Simulation summary

Crystal	Space group	System	Method	Remark	Transition level above valence band (+4/+3) [eV]	Transition level below conduction band (+4/+3) [eV]
HfZrO4	P21	C on Zr's site, an ordered alloy	r2SCAN with HSE06 band edges	the carriers may be the host's own; a charge may not be stable; the host's gap may be too narrow; the carriers probably lie mostly on the host's atoms	0.62	5.08